crystal & system & theory & remark & result \\
\hline
ALD surface step Ni(CH$_3$C(O)CC(CH$_3$)O)* → Ni* + CH$_3$C(O)CC(CH$_3$)O* on the Al/Ni-terminated NiAl(110) slab & - & r2SCAN+rVV10//rev-vdW-DF2 & the same calculation in rev-vdW-DF2 missed its lab check; no saddle was found on the path & proposed-path barrier height above the adsorbed initial state 0.47 eV \\
SiH$_2$I* dissociation to SiH$_2$* and I* on C54-phase TiSi$_2$(131) with mixed Si/Ti termination (indexed with a < b < c) & - & optB88-vdW//rev-vdW-DF2 & the same calculation in rev-vdW-DF2 missed its lab check; no saddle was found on the path & proposed-path barrier height above the adsorbed initial state 0.00 eV \\
MoO(acac)(a) → MoO(a) + acac(a) on molybdenum(321) & acac: acetylacetonate & RPBE//rev-vdW-DF2 & the barrier may be far too high, as the path may not begin at the reactant's lowest pose; no saddle, as the path falls straight to the products & proposed-path barrier height above the adsorbed initial state 1.25 eV \\
surface reaction RuO$_4$_ads → RuO$_3$_ads + O_ads on Ru(0001) with 5.9 × 10¹⁴ cm⁻² of preadsorbed O & supercell area of 1.02 nm² & RPBE//rev-vdW-DF2 & a bond is so stretched that an adsorbate may be little more than its pieces; an adsorbed state may be short-lived; a ligand has nearly left the adsorbed molecule; no saddle was found on the path; the top lies below the separated reactants or products & proposed-path barrier height above the adsorbed initial state -0.01 eV \\
reaction AlH3(N(CH3)3)* → AlH2(N(CH3)3)* + H* on Ir(111) precovered with 11.6 Al per nm² & supercell area of 1.03 nm² & r2SCAN+rVV10//rev-vdW-DF2 & the same calculation in rev-vdW-DF2 missed its lab check on clean surfaces' barriers; the surface itself rearranges; an adsorbed state may be short-lived; the search may have missed a lower arrangement of the layer; no saddle, as the path falls straight to the products & proposed-path barrier height above the adsorbed initial state 0.00 eV \\
splitting of adsorbed HCN into adsorbed CN and one hydrogen adatom on the silicon-terminated (10$\bar{1}$1) plane of hexagonal MoSi$_2$ & - & rev-vdW-DF2 & this method missed its lab check; the surface itself rearranges; no saddle, as the path falls straight to the products & proposed-path barrier height above the adsorbed initial state 1.31 eV; apparent activation energy along the proposed path, relative to the reactant in the gas phase -0.78 eV \\
splitting of Al(CH$_3$)$_2$I* into Al(CH$_3$)I* and CH$_3$* on the Al$_3$Ta(110) surface with aluminum as the outermost layer & - & RPBE//rev-vdW-DF2 & no saddle was found on the path; the top lies below the separated reactants or products & proposed-path barrier height above the adsorbed initial state 0.00 eV; apparent activation energy along the proposed path, relative to the reactant in the gas phase -0.67 eV \\
the reaction Rh(CH3NC(CH2)NCH3)* → Rh* + CH3NC(CH2)NCH3* on Si-terminated MnP-type RhSi(011) (axes b < a < c) & - & r2SCAN+rVV10//rev-vdW-DF2 & the same calculation in rev-vdW-DF2 missed its lab check; no saddle was found on the path & proposed-path barrier height above the adsorbed initial state 1.25 eV \\
reaction Ru(EtCp)* → Ru* + (EtCp)* on Al-terminated RuAl(100) & - & rev-vdW-DF2 & this method missed its lab check; no saddle, and the path may rise further & proposed-path barrier height above the adsorbed initial state 1.68 eV \\
the reaction AlH3(N(CH3)3)* → AlH3* + N(CH3)3* on Al-terminated θ-CuAl2(001) precovered with 8.2 Cl per nm² & 1.46 nm² cell & RPBE//rev-vdW-DF2 & the surface itself rearranges; no saddle, and the path may rise further & proposed-path barrier height above the adsorbed initial state 0.81 eV \\
the reaction Al(C2H5)2Br* → Al(C2H5)Br* + C2H5* on Al-terminated γ-TiAl(110) & - & r2SCAN+rVV10//rev-vdW-DF2 & the same calculation in rev-vdW-DF2 missed its lab check; no saddle, as the path falls straight to the products; the slab's lower magnetic state isn't used & proposed-path barrier height above the adsorbed initial state 0.03 eV; apparent activation energy along the proposed path, relative to the reactant in the gas phase -1.66 eV \\
SiHI$_2$* → SiHI* + I* on the Si-terminated TaSi$_2$(10$\bar{1}$2) surface & - & RPBE//rev-vdW-DF2 & no saddle, as the path falls straight to the products & proposed-path barrier height above the adsorbed initial state 0.03 eV \\
the reaction SiBr2N(CH3)2* → SiBrN(CH3)2* + Br* on Si-terminated ZrSi2(021) (axes c < a < b) & - & optB88-vdW//rev-vdW-DF2 & the same calculation in rev-vdW-DF2 missed its lab check; no saddle, as the path falls straight to the products & proposed-path barrier height above the adsorbed initial state 0.08 eV \\
AlHCl(a) → AlCl(a) + H(a) on the W(110) facet & - & rev-vdW-DF2 & this method missed its lab check; no saddle, as the path falls straight to the products & proposed-path barrier height above the adsorbed initial state 0.04 eV \\
reaction Mo(Cp)* → Mo* + (Cp)* on Mo/N-terminated β-Mo2N(001) & - & r2SCAN+rVV10//rev-vdW-DF2 & the same calculation in rev-vdW-DF2 missed its lab check; no saddle, and the path may rise further & proposed-path barrier height above the adsorbed initial state 1.22 eV \\
W(CH$_3$)$_4$(a) → W(CH$_3$)$_3$(a) + CH$_3$(a) at the Si-terminated WSi$_2$(112) surface, tetragonal polymorph & - & rev-vdW-DF2 & this method missed its lab check; no saddle, as the path falls straight to the products & proposed-path barrier height above the adsorbed initial state 0.07 eV \\